Formula, Space group, System, Method, Remark, Result
tetragonal Zr2Si3, I-4m2, -, DFT-r2SCAN, -, formation energy -0.78 eV/atom
rhombohedral HgNiO2, R-3m, temperature: 300, r²SCAN+U, without scattering by spins, lattice thermal conductivity in its best direction at 300 K by the Boltzmann equation in r2SCAN+U 29.74 W/(m K); mean lattice thermal conductivity with one isotope of each element at 300 K by the Boltzmann equation in r2SCAN+U 21.93 W/(m K); lattice thermal conductivity along a at 300 K by the Boltzmann equation in r2SCAN+U 17.25 W/(m K); lattice thermal conductivity along b at 300 K by the Boltzmann equation in r2SCAN+U 17.25 W/(m K); lattice thermal conductivity along c at 300 K by the Boltzmann equation in r2SCAN+U 29.74 W/(m K)
cubic Zr6TaN8, Fm-3m, -, r²SCAN with the coupling to phonons, -, Sommerfeld coefficient γ in r2SCAN 17.40 mJ/(mol K²)
MgRhIrS4, Imma, -, DFT-r2SCAN, -, bulk modulus 112 GPa
Ti2Ta2O9, Cmcm, -, DFT-r2SCAN, -, density 5.97 g/cm³; cohesive energy 7.07 eV/atom
rock-salt scandium monoselenide, Fm-3m, -, DFT-r2SCAN, -, bulk modulus 89 GPa
defect chalcopyrite HgIn2Te4, I-4, -, G₀W₀@r²SCAN (with r²SCAN's spin-orbit coupling added), -, calculated least direct gap by G0W0 with spin-orbit coupling 1.19 eV; calculated excess of the least direct gap over the band gap by G0W0 with spin-orbit coupling 0.00 eV
orthorhombic Zr3NbN2 (0 3 1) surface, Amm2, -, DFT-PBEsol, -, surface energy 2.29 J/m2
Cr4Ti5GeO18, P1, -, r²SCANh, -, volume 10.1 Å³/atom
orthorhombic InGaAsP, I2_12_12_1, "donors: 5, acceptors: 5, bias: 0.3", "HSE06 with spin-orbit coupling, on the junction's k-mesh", -, "calculated band gap of the junction's crystal, with spin-orbit coupling 1.25 eV"
tetragonal Mg4Hg2Si, P4/mmm, -, DFT-r2SCAN, -, volume 20.9 Å³/atom
hexagonal thallium(I) orthovanadate, P6_3, -, DFT-r2SCAN, -, formation energy -1.69 eV/atom
rhombohedral Sr6Tl2Ga9Al6Ge31, R32, -, DFT-r2SCAN, -, "lowest optical vibration -15 cm⁻¹; highest vibration at Γ, without the longitudinal shift 322 cm⁻¹"
Hf2SnGeO8, I-42m, -, DFT-r2SCAN, -, formation energy -2.75 eV/atom
orthorhombic Na2PbNiO4, I2_12_12_1, temperature: 300, Boltzmann equation in r²SCAN+U, without scattering by spins, mean lattice thermal conductivity in r2SCAN+U at 300 K 3.76 W/(m K)
cubic Sr2HgSn, Fm-3m, "temperature: 600, bands: hse06, carriers: electrons, doping: 19", "strained cells' levels (r²SCAN, without spin-orbit coupling)", -, electrons' deformation potential 1.7 eV
orthorhombic Cr2Al4SiB2, Cmmm, -, DFT-r2SCAN, -, largest atomic moment 0.60 μB; magnetisation 0.00 T; size of the spin polarisation at Fermi level 0.00 %; lead of parallel spins over the best other order -9 meV per magnetic atom
NiSc6N4, I4/mmm, -, DFT-r2SCAN, -, bulk modulus 161 GPa
monoclinic HfSnO4, P2/c, -, DFT-HSE06, -, lattice thermal conductivity in its best direction at 300 K by the Boltzmann equation in HSE06 19.31 W/(m K)
orthorhombic Cs2LiBiO3 (1 0 1) surface, Pnma, -, DFT-r2SCAN, -, surface energy 0.14 J/m2
orthorhombic CaMg2WN4 (0 1 0) surface, Pmn2_1, -, DFT-r2SCAN, -, surface energy 1.11 J/m2
Sc2TiB4O, R-3m, -, DFT-r2SCAN, -, bulk modulus 215 GPa
monoclinic PbBiMnO4, P2_1/c, -, r²SCAN+U, -, density 7.86 g/cm³
Lu2CdS4 thiospinel, -, -, "r²SCAN+rVV10 with independent particles and HSE06's gap, at long wavelengths", -, long-wave birefringence by independent particles 0.000; long-wave refractive index by independent particles 2.37